Ga substituting for Cu in CaCuH3 [Pm-3m] (1 in 8) was studied in PBEsol, where its substitution energy E_sub equals 2.01 eV. Germanium-site phosphorus (site 4 of 6) in Ge6Si [C2/m] (1 in 36) was studied in r2SCAN (remark: doubtful), where its substitution energy E_sub equals 0.60 eV. Within PBE, aluminum-site cadmium in CuAl [R-3m] (1 in 16) (remark: doubtful: it includes the strain energy of another functional's geometry) is found to have a substitution energy E_sub of 0.91 eV. Silicon-site gallium (next to 1 Si) in Ba5Si3 [P4/ncc] (1 in 12) was studied in PBEsol, where its substitution energy E_sub equals 0.31 eV. Within PBEsol+D3(BJ), oxygen-site nitrogen (site 2 of 2) in ZnCdSiO4 [I212121] (1 in 16) (remark: doubtful: it includes the strain energy of another functional's geometry) is found to have a substitution energy E_sub of 4.27 eV. Within LDA, phosphorus-site carbon in BP [R3m] (1 in 25) (remark: doubtful: it includes the strain energy of another functional's geometry) is found to have a substitution energy E_sub of 1.12 eV. Antimony-site selenium in ordered InP0.5Sb0.5 [R3m] (1 in 7) was studied in MACE-MPA-0 (machine-learned potential), where its substitution energy E_sub equals -0.75 eV. Within PBE+D3(BJ), tellurium-site arsenic in ordered GaTe0.5Se0.5 [P-6m2] (1 in 8) is found to have a substitution energy E_sub of 0.83 eV. Nitrogen-site selenium in AlN [F-43m] (1 in 27) was studied in PBE, where its substitution energy E_sub equals 4.87 eV. Within rev-vdW-DF2, Al substituting for Ge (next to 4 Ge) in Sn3Ge5 [R3] (1 in 20) is found to have a substitution energy E_sub of -0.02 eV. Oxygen-site phosphorus (site 1 of 2) in ZrHfGe2O8 [I-4] (1 in 16) was studied in PBE (remark: doubtful: it includes the strain energy of another functional's geometry), where its substitution energy E_sub equals 6.43 eV. Within r2SCAN+D3(BJ), silicon-site gallium (site 2 of 3) in ordered Ge1.5Si1.5C [P3m1] (1 in 12) (remark: doubtful: it includes the strain energy of another functional's geometry) is found to have a substitution energy E_sub of -1.25 eV. Co substituting for Fe in FeNiAs4 [R-3m] (1 in 4) was studied in PBEsol, where its substitution energy E_sub equals -0.27 eV. Within PBE, selenium-site arsenic (site 1 of 3) in ordered MgTe0.25Se0.75 [R3m] (under -3% of biaxial strain in the (0001) plane (on the ordered crystal's own axes), 1 in 12) is found to have a substitution energy E_sub of 2.58 eV. Within PBEsol, palladium-site aluminum in L12 Pd3Sc [Pm-3m] (1 in 24) (remark: doubtful) is found to have a substitution energy E_sub of -1.51 eV. Selenium-site chlorine (site 1 of 3) in ordered HfSe1.5Te0.5 [P3m1] (1 in 12) was studied in PBE+D3(BJ), where its substitution energy E_sub equals -0.79 eV. Pb substituting for Ga (site 4 of 4) in a sheet of Ga4Se3S (1 in 16) was studied in MACE-MPA-0 (machine-learned potential), where its substitution energy E_sub equals 1.32 eV. Within r2SCAN, tellurium-site antimony (next to 6 Ge) in Ge2As2Te5 [P-3m1] (1 in 20) (remark: doubtful: it includes the strain energy of another functional's geometry) is found to have a substitution energy E_sub of 0.72 eV. Chlorine-site tellurium (site 2 of 3) in Li6Cl5Br [P2/m] (1 in 10) was studied in PW91 (remark: doubtful: it includes the strain energy of another functional's geometry), where its substitution energy E_sub equals 3.95 eV. Within PET-OMat-S+D3(BJ) (machine-learned potential), tin-site aluminum (site 2 of 2) in Sn2ZrSSe5 [P3m1] (1 in 8) is found to have a substitution energy E_sub of -0.44 eV. Within PBE, titanium-site vanadium in half-Heusler SnPtTi (1 in 8) (remark: doubtful: it includes the strain energy of another functional's geometry) is found to have a substitution energy E_sub of 1.70 eV. Sulfur-site nitrogen (next to 3 Ta) in WTaS2Se2 [P3m1] (1 in 8) was studied in MACE-MPA-0 (machine-learned potential) (remark: doubtful: it includes the strain energy of another functional's geometry), where its substitution energy E_sub equals 0.66 eV. Cobalt-site aluminum in NiCoGe2Si2 [R3m] (1 in 4) was studied in RPBE (remark: doubtful), where its substitution energy E_sub equals 2.12 eV. Within PET-OMat-S (machine-learned potential), Ni substituting for Fe in BaFe2Al9 [P6/mmm] (1 in 4) is found to have a substitution energy E_sub of -0.83 eV.